Formula & System & Method & Remark & net charge on the Kr atom by Bader partitioning [e] & Maximum displacement magnitude among the glass matrix atoms [Å] & Glass strain energy [eV] & Strain energy remaining after removal of the gas [eV] \\
\hline
amorphous Al$_{3}$O$_{3}$N network & one Kr atom, at one cell's lowest site, centred 1.56 Å from the nearest atom of the undisturbed glass, closest contact Kr to O 2.78 Å, at rest & r2SCAN+rVV10 & a learned potential made the glass; bonds of the glass change & -0.04 & 1.35 & 0.88 & 0.47 \\